First-principles data

At the r2SCAN on HSE06 geometries level, In on Ge's site next to a vacancy of Ge in diamond-cubic Ge [Fd-3m] (at the measured lattice, charge 0, spin 1/2, about C2h symmetry, nucleus: Ge with 3 Ge at 2.46 to 2.50 Å and 1 In at 2.87 Å, with the most spin, mean of 2 alike) (remark: probably depends on the cell's size; sensitive to the k-mesh; rough, as it's sensitive to the k-mesh; the isotropic part lacks core polarization) shows an isotropic ⁷³Ge hyperfine coupling a of -81.3 MHz and an axial ⁷³Ge hyperfine coupling b (A∥ = a + 2b) of -6.37 MHz.
At the r2SCAN on HSE06 geometries level, a substitutional Rh impurity at the Ge site in rutile GeO2 [No. 136] (charge +1, spin 1, about D2h symmetry, nucleus: Ge with 6 O at 1.85 to 1.91 Å, 2.93 Å from the atom with the most spin, mean of 2 alike) (remark: the isotropic part lacks core polarization) shows an isotropic ⁷³Ge hyperfine coupling a of 4.11 MHz and an axial ⁷³Ge hyperfine coupling b (A∥ = a + 2b) of -0.04 MHz.